Within r²SCAN, Zr4RhGe (I422) is found to have a permittivity at 633 nm (ε1) of -8.4 and a permittivity at 633 nm (ε2) of 21.
Within r²SCAN, the Sr-Ag-Zn compound Sr4AgZn (P4/mmm) is found to have a permittivity at 633 nm (ε1) of -9.2 and a permittivity at 633 nm (ε2) of 7.1.
Within r²SCAN, the Mg-Cu-In compound Mg2Cu2In (C2/m) is found to have a permittivity at 633 nm (ε1) of -3.5 and a permittivity at 633 nm (ε2) of 16.
La2Mg4NiRh (Amm2) was studied in r²SCAN, where its permittivity at 633 nm (ε1) equals -2.3 and its permittivity at 633 nm (ε2) equals 22.
the Y-Zn-Al compound Y2Zn5Al3 (Ibam) was studied in r²SCAN, where its permittivity at 633 nm (ε1) equals 1.0 and its permittivity at 633 nm (ε2) equals 19.
ScZrZn6 (Amm2) was studied in r²SCAN, where its permittivity at 633 nm (ε1) equals -2.7 and its permittivity at 633 nm (ε2) equals 16.
Within r²SCAN, scandium rhodium carbide (Sc3RhC4) (C2/m) is found to have a permittivity at 633 nm (ε1) of 8.4 and a permittivity at 633 nm (ε2) of 18.
LaYMg6 (R-3m) was studied in r²SCAN, where its permittivity at 633 nm (ε1) equals 0.19 and its permittivity at 633 nm (ε2) equals 23.
the Ca-Ag-Sn compound CaAg2Sn (Pmmn) was studied in r²SCAN, where its permittivity at 633 nm (ε1) equals -9.9 and its permittivity at 633 nm (ε2) equals 27.
Within r²SCAN, the Sc-Co-Pd compound Sc3CoPd (Fmmm) is found to have a permittivity at 633 nm (ε1) of 2.4 and a permittivity at 633 nm (ε2) of 16.
Within r²SCAN, Nb3O (R-3c) is found to have a permittivity at 633 nm (ε1) of 3.2 and a permittivity at 633 nm (ε2) of 29.
Within r²SCAN, the Mg-Ti-Ir compound MgTi2Ir2 (P4/mbm) is found to have a permittivity at 633 nm (ε1) of 11 and a permittivity at 633 nm (ε2) of 23.
platinum titanium telluride (PtTi2Te6) (P-31m) was studied in r2SCAN+rVV10, where its permittivity at 633 nm (ε1) equals 8.7 and its permittivity at 633 nm (ε2) equals 11.
sodium molybdenum selenide (NaMo3Se3) (P6_3/m) was studied in r²SCAN, where its permittivity at 633 nm (ε1) equals 17 and its permittivity at 633 nm (ε2) equals 4.1.
Within r²SCAN, La4CNCl2 (P2/m) is found to have a permittivity at 633 nm (ε1) of -0.67 and a permittivity at 633 nm (ε2) of 4.5.
palladium platinum bismuth phosphide (PdPt7Bi2P2) (I4/mmm) was studied in r²SCAN, where its permittivity at 633 nm (ε1) equals -9.3 and its permittivity at 633 nm (ε2) equals 19.
TiTaZn2 (P4/mmm) was studied in r²SCAN, where its permittivity at 633 nm (ε1) equals 2.6 and its permittivity at 633 nm (ε2) equals 18.
Rh3PdGa2 (Pmc21) was studied in r²SCAN, where its permittivity at 633 nm (ε1) equals -10 and its permittivity at 633 nm (ε2) equals 27.
Within r²SCAN, titanium nickel phosphide (TiNiP) (P-62m) is found to have a permittivity at 633 nm (ε1) of 8.6 and a permittivity at 633 nm (ε2) of 16.
Within r²SCAN, La3RhPd2Sn3 (P-62m) is found to have a permittivity at 633 nm (ε1) of 4.1 and a permittivity at 633 nm (ε2) of 20.
scandium iridium silicide (ScIrSi) (P-62m) was studied in r²SCAN, where its permittivity at 633 nm (ε1) equals 4.5 and its permittivity at 633 nm (ε2) equals 17.
Within r2SCAN+rVV10, AgGe2TeSe2 (Cmc21) is found to have a permittivity at 633 nm (ε1) of 8.1 and a permittivity at 633 nm (ε2) of 2.0.
Within r2SCAN+U, strontium silver cobalt oxide (SrAg3Co4O12) (Im-3) is found to have a permittivity at 633 nm (ε1) of 7.3 and a permittivity at 633 nm (ε2) of 8.0.
LaPt4Sn2 (I4/mcm) was studied in r²SCAN, where its permittivity at 633 nm (ε1) equals 5.7 and its permittivity at 633 nm (ε2) equals 23.